{"formula": "Be", "sg": "P63/mmc, #194", "case": "cleavage on the (01-12) plane, reconstructed surfaces, 2.26 Å × 10.60 Å periodic cell, split where the atomic layer spacing is 0.44 Å", "xc": "r2SCAN", "remark": "not checked against measurements", "relaxed work of separation W_sep for the lowest-energy structure found with r2SCAN (both surfaces combined) [J/m²]": 4.39}
{"formula": "Al", "sg": "Fm-3m, #225", "case": "cleavage through a sheet of Sb on Al sites in the (111) plane, Γ_Sb = 3.63 nm⁻² (1 per 4 primitive 2D cells), cell charge q = 0, cleaved between atomic planes spaced by 2.30 Å", "xc": "PBEsol on rescaled r²SCAN geometries", "remark": "not checked against measurements", "Griffith work of fracture after relaxation (both fracture surfaces together) [J/m²]": 1.317}